Simulation summary

Pt2AuCu2Pd3 (C2/m); DFT (r2SCAN); average distance d_avg from Cu to the 12 nearest atoms 2.746 Å; average distance d_avg from Pd to the 12 nearest atoms 2.746 Å
Ni₈Cu₃ (C2/m); DFT (PBEsol); average distance d_avg from Cu to the 12 nearest atoms 2.475 Å
Au₃Zn₇Cu (Cm); DFT (r2SCAN); average distance d_avg from Cu to the 12 nearest atoms 2.710 Å; average distance d_avg from Zn to the 12 nearest atoms 2.747 Å
W₂Cu₃Pt₉Ni₂ (Fmm2); DFT (PBEsol); average distance d_avg from Cu to the 12 nearest atoms 2.692 Å
Co₂Ni₄Cu₃Pt (C2); DFT (r2SCAN); average distance d_avg from Cu to the 12 nearest atoms 2.524 Å; average distance d_avg from Pt to the 12 nearest atoms 2.551 Å
PtCo2CuRuAl5 (Cm); DFT (r2SCAN); average distance d_avg from Cu to the 12 nearest atoms 2.610 Å; average distance d_avg from Ru to the 12 nearest atoms 2.624 Å
PtCu₅Ni (P1); DFT (r2SCAN); average distance d_avg from Cu to the 12 nearest atoms 2.562 Å
Ni₄CuAuAl₁₀ (C2); DFT (r2SCAN); average distance d_avg from Cu to the 12 nearest atoms 2.639 Å; average distance d_avg from Au to the 12 nearest atoms 2.706 Å